Computed values

FePd4Co2Pt2 (C2/m) by PBEsol → mean Pt–neighbor distance (12 nearest neighbors) 2.705 angstrom, mean Co–neighbor distance (12 nearest neighbors) 2.671 angstrom
Pd2Ag2Al (I4/mmm), (1 1 0) facet, 4.1 Å film by MS0 (remark: doubtful) → near-Fermi-level density of states (DOS, window half-width ≈ 0.2 eV) 0.405 states/eV per atom
TaPtSSe3 (P3m1), neutral H interstitial, 24-atom cell, from the pure elements by rev-vdW-DF2 (remark: doubtful: it includes the strain energy of another functional's geometry) → formation energy 0.48 eV
TiIrSi (P-6m2) by LDA → calculated energy gap 0.00 eV
Ti2VC (P63/mmc) by r2SCAN+rVV10 (remark: doubtful: the cell's symmetry or starting geometry may have kept it from a lower structure) → near-Fermi-level density of states (DOS, window half-width ≈ 0.4 eV) 0.941 states/eV per atom
La2YRhPd2Sn3 (Amm2) by HISS → near-Fermi-level density of states (DOS, window half-width ≈ 0.2 eV) 0.303 states/eV per atom
LaYNiCu (F-43m), (1 1 0) facet, 4.9 Å film by r2SCAN → avg. NN distance r_NN 2.614 angstrom, z_max − z_min of the slab's atomic positions 2.954 angstrom, shortest interatomic distance d_min 2.500 angstrom
HfTi2SiO8 (Imm2) by LAK → average electron effective mass 1.93 mₑ
tantalum disilicide (P3_212) by vdW-DF3-opt2 → near-Fermi-level density of states (DOS, window half-width ≈ 0.4 eV) 0.301 states/eV per atom
Cd3ZnS3Se (Amm2), mercury-for-cadmium substitution (next to 2 S and 2 Se), 1 in 12 by AK13 → calculated widest band gap in the vicinity of the Fermi level 2.168 eV, calculated energy of the lowest unoccupied state relative to the highest occupied state 2.168 eV
Bi2Sb2S3Te3, nanosheet by HISS → conduction band minimum below the vacuum level 4.58 eV
Mo8Rh4AlNi3 (I4/mmm) by PET-OMat-S (machine-learned potential) → transverse acoustic velocity v_T in polycrystalline form 3.137 km/s, Debye temperature (elastic) 430.9 K